Task: estimate the HSE06-D3(BJ)//r2SCAN+rVV10 result for the etch step (*Si)SiH3 + HCl(g) → *SiH + SiH3Cl(g) (HCl breaking the last Si-Si back bond) on H-terminated Si(111) with one H per top-layer Si atom (in-plane supercell area: 1.15 nm2) (remark: not checked against measurements).
Answer: adsorption energy before reaction (negative if bound) -0.18 eV, reaction energy (from the separated reactants to the separated products) -0.42 eV, reaction energy (from the separated reactants to the adsorbed products, before desorption) -0.68 eV and desorption energy of the gaseous product 0.26 eV